DFT results

orthorhombic Pca2_1 ZrO₂ with Y and Ga on 3.12% and 3.12% of the cation sites and compensating V_O on 1.56% of the O sites, no applied stress, one SQS realization with cell contents Zr₃₀YGaO₆₃ | DFT-LDA (remark: not checked against measurements) | lattice constant a 5.202 Å | unit-cell edge b 5.024 Å | c-axis lattice parameter 5.044 Å
nitrogen incorporated in place of oxygen in the amorphous In₂O₃ network, O site, first-shell In at 2.17, 2.18, 2.29 and 2.37 Å in the undefected cell | DD-PBE0 (remark: a learned potential made the glass; not checked against measurements, and a related check on crystals missed; a single hole may be bound too weakly; one site in one model) | effective correlation energy U -0.11 eV
F-precovered Ru(0001) (11.8 × 10¹⁴ F cm⁻²): N₂* → 2 N*, slab area 1.02 × 10⁻¹⁴ cm² per cell | RPBE//rev-vdW-DF2 | reverse barrier referenced to the products adsorbed separately 3.85 eV | apparent activation barrier, referenced to the gas-phase reactant 4.34 eV | change in transition-state energy from the clean surface, with both energies relative to the gas 2.81 eV
Si–N bond cleavage in Si(OH)₃-NHSiH₃ (silicon nitride cluster model) via acid hydrolysis with aqueous H₃O⁺, 3 extra explicit H2O, [etchant] = 1 M, associative pathway | r2SCAN-D4/SMD//B3LYP-D4 (remark: this method missed its lab check; ωB97M-V's Si-N barriers are far below those from measured etch rates) | Gibbs free energy of activation ΔG‡ at 25 °C for the greatest climb from the reactants or any previously reached minimum 37.5 kJ mol⁻¹ | lg(k/s⁻¹) per bond from Eyring theory at 25 °C and c(etchant) = 1 mol/L 6.2
amorphous In-Ga-Zn oxide (In:Ga:Zn = 3:1:1), In atom (bonded to 6 O; 3.14 Å from the defect) at interstitial H (charge -1; as H on metal; nearest metals In at 1.8 Å, Ga at 1.8 Å, In at 3.1 Å, Ga at 3.1 Å and In at 3.4 Å) | r²SCAN (remark: such values missed their lab check, which had only other elements; a learned potential made the glass; usually not the lowest form at this charge) | indium-115 quadrupolar coupling C_Q -317 MHz | quadrupolar asymmetry parameter ηQ 0.41
O₂ adsorbed on amorphous Si₃N₄ with 4.3 NH₂ and 4.3 NH per nm², intact molecule, surface coverage 0.86 nm^-2 | ωB97M-V//r2SCAN+rVV10 (remark: not checked against measurements; one small patch, and a learned potential made the glass; the surface is metastable, as it has a lower form; at best metastable, as a reacted form is lower in r2SCAN+rVV10) | binding energy to the surface (negative if bound) -0.17 eV
free-standing (010) slab of polar orthorhombic (Pca21) HfO₂ with 8 cation layers, c-axis polarization, substitution of 2 F for one O on both sides of the slab (2 per side, cell area 26 Å²) | one-shot HSE06 on r2SCAN+rVV10 orbitals and geometries (remark: not checked against measurements) | γ_surf (mean of both faces, relative to the crystal and free HF and H2O at 0 K) -1.02 J/m2 | relative energy (references: monoclinic P21/c bulk, free HF and free H₂O, 0 K) -138.6 meV per cation | ΔE_bulk of the parent phase relative to the m-phase (P21/c) 71.9 meV per cation | E_sub per substitution of 2 F for one O on the pristine slab, using HF and producing H₂O (negative when energetically favoured) -2.430 eV | ionisation energy minus that of the adsorbate-free film (taken from the bulk valence band edge, mean of both sides) -0.08 eV
reaction [Fe(C₃H₄N₂)(H₂O)₅]²⁺ ⇌ [Fe(C₃H₄N₂)(OH)(H₂O)₄]⁺ + H⁺ in aqueous solution, ligand, in any protonation state: pyrazole | ωB97M-V/SMD//B3LYP-D4 with no outer waters and a literature proton hydration energy (remark: this method missed its lab check; the method's mean absolute error on like measurements is 4.1 log units) | pKa value at 25 °C 6.2 | standard free energy of reaction (ΔG°_r, 25 °C) 35.5 kJ mol⁻¹
alpha-quartz SiO2 in P3221, Sc on Si's site, charge -1 | r²SCAN | average Bader charge of 4 O atoms 1.9 Å from the defect center -1.50 e | average Bader charge of 4 Si atoms 3.2 Å from the defect center 3.21 e | average Bader charge of 3 O atoms 3.5 Å from the defect center -1.62 e | average Bader charge of 3 O atoms 3.6 Å from the defect center -1.62 e | Bader partial charge q on one oxygen atom lying 4.0 Å from the defect center -1.61 e
Hf-doped rutile TiO₂ (1 Hf replacing Ti in 8 formula units), pseudomorphic (101) film on RuO₂, single-domain P1̄ phase, ideal rutile frame, at 0 K and constant strain | r2SCAN+rVV10 with PBEsol's Born charges and ε∞ (remark: this method missed its lab check; a very soft mode makes the permittivity uncertain normal to the film; for one orientation of the dopants; undoped rutile TiO2 comes out much too soft) | average static permittivity ⟨εs⟩ 235 | static k value in the film thickness direction 392 | static κ along the a axis 260 | b-axis static dielectric constant 164 | c-axis static dielectric constant 281
silicon oxycarbide (amorphous, 9 at% C, 0 at% H, model formula Si₄₂C₁₀O₆₄), one Kr atom, at one cell's lowest site, centred 3.46 Å from the nearest atom of the undisturbed glass, closest contacts Kr to O 3.47 Å and Kr to O 3.61 Å | rev-vdW-DF2 on r2SCAN+rVV10 geometries (remark: not checked against measurements; the glass is a bond-switching model) | E_sol (vs. free gas, < 0 if bound) -0.33 eV
zinc-blende Si₀.₅Ge₀.₅ in F4̄3m, no. 216, Fᵢ-Hᵢ associate, ordered phase of the alloy, minimum-energy defect configuration at each q | DD-r2SCAN (remark: not checked against measurements) | lowest eigenvalue of the elastic dipole tensor in charge state 0 (positive for lattice expansion) 8.5 eV | P2 (q = 0), elastic dipole tensor eigenvalue with P1 ≤ P2 ≤ P3 (positive for expansion) 8.5 eV | highest principal component of the elastic dipole tensor, P_max (charge state 0, positive for expansion of the host) 11.2 eV
single Zr atom on defective monolayer h-BN (free-standing, 4-atom vacancy: one N and its three first neighbours) | r2SCAN+rVV10 (remark: not checked against measurements; the atom falls into the opening, which then holds it; leaving the opening costs more) | out-of-plane migration barrier through the layer from the landing site 0.00 eV
diffusion of the Si self-interstitial along the (114)[1-10] symmetric tilt grain boundary in C11b WSi2 | GGA-PBEsol (remark: not checked against measurements) | migration energy barrier in the [11̄0] direction 0.24 eV
the reaction CH3NH* → CH3N* + H* on Si-terminated hexagonal MoSi2(10-11) | RPBE//rev-vdW-DF2 | intrinsic activation energy of the surface step, from the adsorbed reactant 1.30 eV
gallium monoarsenide in F4̄3m, no. 216, pure shear stress on the (001) plane in the [110] direction | HSE06 on r2SCAN geometries (remark: on a coarse k-mesh that may miss the band edges) | Eg at σ_max(r2SCAN) 0.00 eV
molybdenum in Im3̄m, no. 229, substrate-free layer, 0.73 nm thick, parallel to the (111) plane, conduction along [12̄1] at 300 K, 8 atomic planes thick | r²SCAN (remark: not checked against measurements) | ballistic conductance per unit width 7.26 G₀/nm | Sharvin conductance per unit cross section GSh/A 0.772 ×10¹⁵ S/m² | bulk-normalized ballistic conductance per area 0.648 | bulk-normalized conductivity (CRTA, same τ as bulk) 0.260
amorphous In-Ga-Zn oxide (In:Ga:Zn = 2:2:1), O atom (bonded to 3 In; 2.17 Å from the defect) at interstitial H (charge +1; as a hydroxyl; nearest metals Zn at 2.3 Å, In at 2.5 Å, Zn at 2.6 Å, In at 2.6 Å and In at 2.8 Å) | LAK on r2SCAN geometries (remark: such values missed their lab check; a learned potential made the glass) | ¹⁷O quadrupole coupling C_Q (eQV_zz/h) 4.76 MHz
decomposition of surface-bound CHCHCHCHCHCHO to surface-bound CHCHCHCHCHCO and hydrogen adatom on Rh(111) | RPBE//rev-vdW-DF2 | intrinsic activation energy of the surface step, from the adsorbed reactant 0.45 eV
Hf_Mo–H_ad defect pair in a free-standing trigonal-prismatic (2H) MoS₂ monolayer | dielectric-dependent range-separated hybrid r2SCAN | stable charge state at midgap Fermi level -1 e | most positive stable charge state 1 e | minimum stable defect charge q_min -1 e
Mo(NH2)(PF3)2 adsorbed on Mo/N-terminated β-Mo2N(001) | optB88-vdW//rev-vdW-DF2 (remark: the same calculation in rev-vdW-DF2 missed its lab check; some starts fell apart, so it may be short-lived) | formation energy w.r.t. Mo(s) + HF(g) + PH₃(g) + NH₃(g) + H₂(g) -6.16 eV
the reaction CH3C(C)CH3* → CH3C(C)CH2* + H* on Al/Ni-terminated NiAl(110) | rev-vdW-DF2 (remark: the surface itself rearranges) | stretched C-H bond length in the TS geometry (bond breaking) 1.53 Å | abs(ν_imag) at the TS, rigid slab 1015 1/cm | q_Bader(ads) at the TS -1.26 e | ΔZPE‡ (forward) -0.13 eV
InGaZnO₄ quenched into the amorphous state at 3 K ps⁻¹, O atom (bonded to 1 In, 1 Ga and 1 Zn; 3.58 Å from the defect) at an O vacancy (charge 0; the missing O was bonded to 1 In, 1 Ga and 1 Zn; nearest metals In at 1.7 Å, Zn at 2.0 Å, Ga at 2.1 Å, Zn at 2.8 Å and Ga at 3.1 Å) | r²SCAN (remark: not checked against measurements; a learned potential made the glass; it may ionize in a larger cell; with the core hole its sign may differ) | O 1s binding energy shift in the initial-state approximation, relative to the O mean in the pristine film -0.04 eV | O 1s binding energy shift without final-state effects, relative to the same atom in the absence of the defect -0.32 eV
interstitial O in the subsurface of Si-terminated Mo₃Si(110), 1.5 O atoms/nm², lowest-energy site within 2.15 Å below the surface | rev-vdW-DF2 | maximum host-atom displacement 0.46 Å | host strain energy E_strain 1.97 eV
gaseous Fe(allyl)2, name: bis(allyl)iron | B2GP-PLYP-D3(BJ)//ωB97X-D3(BJ) (remark: not checked against measurements; a ground state's spin is unsure) | EA (adiabatic) 0.19 eV
amorphous In-Ga-Zn-O (In:Ga:Zn = 5:1:6), Zn atom (neighbours O at 1.96, 1.97, 2.14, 2.14 and 2.15 Å; nearest metal Zn at 2.85 Å; 4.08 Å from the defect) at interstitial H (charge 0; as H on metal; nearest metals Zn at 1.7 Å, Zn at 1.7 Å, In at 3.0 Å, Ga at 3.3 Å and Zn at 3.7 Å) | r²SCAN (remark: a learned potential made the glass; the structure isn't a minimum in HSE06; this form is never the stable one in HSE06) | local s spin magnetization inside the PAW sphere -0.003 electrons | p component of the local spin magnetization in the PAW sphere -0.001 electrons | atomic d spin population ρd within the PAW radius 0.018 electrons
AlN(10-10), with one NH2 on each top Al and one H on each top N, band of the rock of CH3 bonded to Si (mixed with the rock of NH2 bonded to Al; the 2nd highest in wavenumber of 3 such; 2 modes per cell) at the reacting site after the step N-H* + SiMe3(NMe2) → N-SiMe3* + HNMe2, 0.9 nm² cell | GGA-PBEsol (remark: not checked against measurements; the product may have lower forms) | out-of-plane IR intensity per cell 1.1 km/mol
F(ads) on the Si-terminated (101̄2) face of TaSi₂, fluorine coverage of 1.0 nm⁻², most stable position | rev-vdW-DF2 | z(F) − z(top atoms of clean surface) 1.21 Å | F–Si nearest-neighbour distance 1.65 Å | Bader effective charge of F -0.86 e
pristine α-Al₂O₃(0001), N atom (bonded to C and W, and to Al of the surface) of intact adsorbed W(NtBu)2(NMe2)2, surface concentration Γ = 0.73 nm⁻² | r2SCAN on r2SCAN+rVV10 geometries | ground-state Bader charge of N -1.33 e | Bader atomic charge q(N) in the core-hole final state, hole charge counted -1.22 e | adsorbate Bader electron gain in the core-hole state (overstates charge transfer) 0.21
surface reaction CH₂OH_ads → CHOH_ads + H_ads on CoSi₂(110), Co/Si termination | r2SCAN+rVV10//rev-vdW-DF2 (remark: not checked against measurements) | reaction energy E_rxn, non-interacting separate adsorbates 0.21 eV
missing oxygen atom in amorphous In-Ga-Zn oxide with In, Ga and Zn in the atomic ratio 5:1:3 | HSE (remark: a learned potential made the glass; probably too shallow; leaves out levels buried in the valence band; some of its traps are shallow in r2SCAN, and may ionise in a larger cell) | standard deviation among sites of the filled Kohn-Sham defect level, charge state 0 0.36 eV
gaseous HfBr(NMe2)2, name: bromobis(dimethylamido)hafnium | ωB97M-V//ωB97X-D3(BJ) | Hf 5d AO contribution to the ionized MO (vertical ionization) 62 % | Hf 6s AO contribution to the ionized MO (vertical ionization) 32 % | weight of the vertical-ionisation hole orbital outside the span of the occupied free-atom shells 5 % | rms radius of the orbital vacated by ionization without geometry relaxation 1.7 Å